formula & space group & case & theory & remark & result & measured \\
\hline
monoclinic Li$_{2}$CoSnS$_{4}$ & Pc & neutral Sn vacancy (V$_{\mathrm{Sn}}$), 32-atom cell & r2SCAN meta-GGA & - & total spin moment m$_{s}$ of the cell 16 μ_B; maximum atom-resolved spin moment 2.582 μ_B & - \\
orthorhombic CaTi$_{2}$N$_{3}$ & Immm & (010) slab, 6.2 Å film & mBEEF & - & electron work function 2.73 eV & - \\
LaAgF4 & P4/mmm & (101) surface, 9.9 Å film & r2SCAN meta-GGA & - & surface energy γ 0.43 J m-2 & - \\
tetragonal Pt$_{9}$InSn$_{2}$ & P4/mmm & neutral Pt vacancy (V$_{\mathrm{Pt}}$) (site 3 of 4), 24-atom cell & WC & - & DOS near E$_{F}$ (about ±0.4 eV) 0.506 states/eV per atom & - \\
β-PbO$_{2}$ & - & (110) slab, 14.1 Å film & r2SCAN meta-GGA & - & mean NN distance 2.140 Å; slab thickness d between the centres of the outermost atoms 13.52 Å; separation of the closest pair of atoms 2.104 Å & - \\
WRh$_{8}$ & - & (110) slab, about 11 Å thick ({100} on the underlying cubic axes) & DFT-LDA & - & DOS near E$_{F}$ (about ±0.2 eV) 1.178 states/eV per atom & - \\
BaSn2O3 & Pca21 & N substituting for O (site 2 of 3), 1 in 12 & HSE06 hybrid DFT & doubtful: it includes the strain energy of another functional's geometry & substitution energy E$_{sub}$ 4.28 eV & - \\
orthorhombic La$_{5}$Ge$_{2}$Te & Fmmm & Al-on-Ge substitution (Al$_{\mathrm{Ge}}$) (site 2 of 2), 1 in 8 & MACE-MPA-0 (machine-learned potential) & - & substitution energy E$_{sub}$ 1.13 eV & - \\
Cu14InGa & P4/mmm & neutral In-on-Cu antisite (site 1 of 5), 32-atom cell, from the pure elements & DFT (PBEsol) & - & defect formation enthalpy ΔH$_{f}$ 0.11 eV & - \\
monoclinic NiBiF$_{5}$ & C2/c & Al-on-Ni substitution (Al$_{\mathrm{Ni}}$), 1 in 4 & BEEF-vdW & not the ground state & total spin moment m$_{s}$ of the cell 5 μ_B; maximum atom-resolved spin moment 1.490 μ_B & - \\
MoO$_{3}$-II & P2$_{1}$/m & Ru-on-Mo substitution (Ru$_{\mathrm{Mo}}$), 1 in 8 & r2SCAN meta-GGA & - & theoretical largest spacing between adjacent energy levels near the Fermi level 0.759 eV; theoretical HOMO-LUMO energy gap ΔE$_{HL}$ 0.759 eV & undoped MoO3 (Pnma): band gap = 2.9 eV \\
rhombohedral Ti$_{5}$Al$_{2}$C$_{3}$ & R$\bar{3}$m & Sn-on-Al substitution (Sn$_{\mathrm{Al}}$), 1 in 8 & r2SCAN meta-GGA & - & DOS near E$_{F}$ (about ±0.4 eV) 0.315 states/eV per atom & - \\